{"formula": "Nb2CAl", "sg": "R-3m", "case": "Ga on the Al site, 25% Ga", "xc": "GGA-PBEsol", "DOS within ~0.4 eV of E_F [states/eV per atom]": 0.522}
{"formula": "ZrTaS4", "case": "neutral S-on-Ta antisite in a sheet, 36-atom cell", "xc": "GGA-PBEsol", "computed max. energy gap near E_F [eV]": 0.308, "computed E_LUMO − E_HOMO [eV]": 0.000}
{"formula": "MoWN2", "sg": "Imm2", "case": "(100)-oriented surface, 7.1 Å film", "xc": "GGA-PBEsol", "mean distance to the closest neighbouring atom [Å]": 2.108, "distance between the top and bottom atomic planes of the slab [Å]": 5.551, "smallest interatomic separation [Å]": 2.049}
{"formula": "rhombohedral BFO", "case": "neutral Bi vacancy, 30-atom cell, from the pure elements", "xc": "GGA-PBEsol", "remark": "doubtful: it includes the strain energy of another functional's geometry", "energy of formation [eV]": 3.98}
{"formula": "Ga3InN4", "sg": "P3m1", "case": "neutral N vacancy (site 1 of 4), 32-atom cell, from the pure elements", "xc": "GGA-PBEsol", "energy of formation [eV]": 3.41}
{"formula": "SnHfO4", "sg": "Cmmm", "case": "(100)-oriented surface, 6.8 Å film", "xc": "GGA-PBEsol", "specific surface energy [J m⁻²]": 0.90}
{"formula": "Ni2Co2ZrHfSi4", "sg": "C2/m", "xc": "r²SCAN", "density [g/cm^3]": 7.714, "mean distance to the closest neighbouring atom [Å]": 2.358, "a-axis lattice constant [Å]": 10.36, "b lattice parameter [Å]": 3.714, "unit cell dimension c [Å]": 7.405, "lattice parameter β (conventional cell) [°]": 111.0}
{"formula": "GeSi3", "sg": "P2/m", "case": "(001) surface, 20.1 Å film, hydrogen-capped", "xc": "GGA-PBE", "computed minimum direct band gap [eV]": 0.646}
{"formula": "In6Se5S", "sg": "Cm", "xc": "PBE0@PBE", "computed minimum direct band gap [eV]": 1.717}
{"formula": "RhB (rhodium monoboride)", "sg": "P63/mmc", "case": "(10-10)-oriented surface, 11.6 Å film", "xc": "GGA-PBE", "remark": "doubtful: it includes the strain energy of another functional's geometry", "specific surface energy [J m⁻²]": 2.35}
{"formula": "Ta (tantalum metal)", "sg": "Im-3m", "xc": "GGA-PBEsol", "a-axis lattice constant [Å]": 3.285, "density [g/cm^3]": 16.95, "mean distance to the closest neighbouring atom [Å]": 2.845, "avg. distance from Ta to its 8 NNs [Å]": 2.845, "lab value": "a = 3.298 Å (cI2), density = 16.65 g/cm³ (initial density of shock-compression samples)"}
{"formula": "NiPtCo2Fe2", "sg": "Amm2", "xc": "GGA-PBEsol", "a-axis lattice constant [Å]": 3.511, "b lattice parameter [Å]": 3.643, "unit cell dimension c [Å]": 10.84, "density [g/cm^3]": 11.57, "mean distance to the closest neighbouring atom [Å]": 2.496, "smallest interatomic separation [Å]": 2.474}
{"formula": "ilmenite-type lithium tantalate", "xc": "PET-OMAD-S (machine-learned potential)", "single-crystal elastic constant C44 [GPa]": 15.86, "ν_H": 0.332, "isotropic aggregate V_P [km s⁻¹]": 4.330, "speed of sound (shear waves, polycrystal) [km s⁻¹]": 2.170, "Debye temperature (elastic) [K]": 324.8, "lab value": "LiTaO3 (R3c): longitudinal speed of sound = 6.19 km/s (acoustic velocity for backward Brillouin scattering), Debye temperature = 504 K (from elastic constants, tantalum-rich crystal); LiTaO3 (trigonal, R3c): Poisson's ratio = 0.207 (298 K, Hill average of single-crystal elastic constants), transverse speed of sound = 3.514 km/s (298 K, Hill average of measured adiabatic single-crystal elastic constants)"}
{"formula": "anti-CdI2-type dititanium oxide", "sg": "P-3m1", "case": "(10-10)-oriented surface, 12.9 Å film", "xc": "LDA", "remark": "doubtful: it includes the strain energy of another functional's geometry", "specific surface energy [J m⁻²]": 2.99}
{"formula": "Sn3HfO8", "sg": "P2/m", "case": "N on the O site (site 3 of 4), 12.5% N", "xc": "LDA", "cell spin magnetic moment [Bohr magnetons]": 1, "largest local magnetic moment (spin contribution) [Bohr magnetons]": 0.573}
{"formula": "BiKTe2", "sg": "R-3m", "case": "P on the Te site, under -0.8% of biaxial strain in the (0001) plane, 1 in 14", "xc": "GGA-PBE", "a-axis lattice constant [Å]": 4.560, "unit cell dimension c [Å]": 24.98, "mean dopant-site bond length (CN = 6) [Å]": 3.174, "relative change in volume per atom [%]": -0.508}
{"formula": "Sb2Te3 (antimony tritelluride)", "sg": "R-3m", "xc": "r²SCAN", "remark": "doubtful: it includes the strain energy of another functional's geometry", "formation enthalpy [eV per atom]": -0.11, "lab value": "formation enthalpy = -56.5 kJ/mol, or -0.117 eV/atom (rhombohedral, 298 K)"}
{"formula": "TiTaC2", "sg": "P4/mmm", "case": "(110) surface, 4.4 Å film", "xc": "GGA-PBEsol", "specific surface energy [J m⁻²]": 2.06}
{"formula": "MoSi2", "case": "(100) film, about 8 Å thick, with Nb for the outermost Mo", "xc": "GGA-PBEsol", "DOS within ~0.2 eV of E_F [states/eV per atom]": 0.570, "spin polarisation of the electronic states near the Fermi level [%]": -6.61, "largest local magnetic moment (spin contribution) [Bohr magnetons]": 0.189}
{"formula": "NbTaC", "sg": "P3m1", "xc": "GGA-PBEsol", "remark": "doubtful: it includes the strain energy of another functional's geometry", "formation enthalpy [eV per atom]": -0.61}
{"formula": "CaAg", "sg": "Cmcm", "xc": "r2SCAN+rVV10", "DOS within ~0.2 eV of E_F [states/eV per atom]": 0.571, "average Fermi velocity [10⁵ m/s]": 5.718}
{"formula": "TaNbP2", "sg": "P-6m2", "case": "(11-20) surface, 4.9 Å film", "xc": "GGA-PBEsol", "DOS within ~0.2 eV of E_F [states/eV per atom]": 0.972}
{"formula": "Ge3C", "sg": "P-6m2", "case": "(11-20)-oriented surface, 9.0 Å film", "xc": "r²SCAN", "DOS within ~0.2 eV of E_F [states/eV per atom]": 0.108}
{"formula": "CoCuYP2", "sg": "I-4m2", "xc": "GGA-PBE", "lowest optical phonon frequency at Γ (imaginary shown as negative) [cm⁻¹]": 127.5}
{"formula": "Ag2Na", "sg": "Fd-3m", "xc": "GGA-PBEsol", "DOS within ~0.4 eV of E_F [states/eV per atom]": 0.282}
{"formula": "C40 VSi2", "sg": "P6422", "case": "(0001) surface, 4.2 Å film", "xc": "PET-OMat-S (machine-learned potential)", "specific surface energy [J m⁻²]": 1.96}
{"formula": "MgTi", "sg": "Pm-3m", "case": "(110)-oriented surface, 11.8 Å film", "xc": "PW91", "work function φ [eV]": 4.02}
{"formula": "cubic titanium monocarbide", "xc": "GGA-PBEsol", "DOS within ~0.2 eV of E_F [states/eV per atom]": 0.152, "average Fermi velocity [10⁵ m/s]": 5.619}
{"formula": "TiSiO4 (titanium orthosilicate)", "sg": "Cmmm", "case": "Nb on the Ti site, 1 in 4", "xc": "GGA-PBE", "a-axis lattice constant [Å]": 6.361, "b lattice parameter [Å]": 6.390, "unit cell dimension c [Å]": 2.809, "mean dopant-site bond length (CN = 6) [Å]": 1.989, "relative change in volume per atom [%]": 1.657}
{"formula": "MnVO4", "sg": "Pmn21", "xc": "GGA-PBE", "magnetic moment [μB per atom]": 0.67}
{"formula": "SnGeO2", "sg": "P4/nmm", "case": "neutral Sn vacancy, 32-atom cell", "xc": "HSE06", "computed max. energy gap near E_F [eV]": 1.599, "computed E_LUMO − E_HOMO [eV]": 0.000}
{"formula": "Zn3Tl3Al2GaO12", "sg": "Cm", "xc": "WC", "remark": "doubtful", "directionally averaged hole effective mass (harmonic mean) [m_e]": 2.305}